Simulation summary

crystal, symmetry, case, method, remark, isotropic hyperfine coupling constant of ¹⁷⁷Hf [MHz], ¹⁷⁷Hf anisotropic hyperfine parameter b (A∥ = a + 2b) [MHz]
monoclinic HfO2, P21/c, "vacancy of Hf, charge +1, spin 1/2, about C1 symmetry, nucleus: Hf with 7 O at 2.04 to 2.22 Å, 2.22 Å from the atom with the most spin", PBEsol on HSE06 geometries, "a lower, rearranged state exists; the state is in doubt; the isotropic part lacks core polarization", -9.46, -0.46
hafnon (HfSiO4), -, "B-for-Si substitution, charge 0, spin 1/2, about Cs symmetry, nucleus: Hf with 8 O at 2.08 to 2.37 Å, 2.37 Å from the atom with the most spin", r²SCAN on HSE06 geometries, the isotropic part lacks core polarization, -9.80, -0.49